Calculated properties

compound	case	theory	remark	¹⁷O QCC (C_Q) [MHz]
amorphous indium gallium zinc oxide with an atomic ratio of In:Ga:Zn = 2:3:1	O atom (bonded to 1 In, 1 Ga and 1 Zn at 1.84 to 2.09 Å), defect-free, quenched sample 8	LAK on r²SCAN geometries	such values missed their lab check; a learned potential made the glass	4.63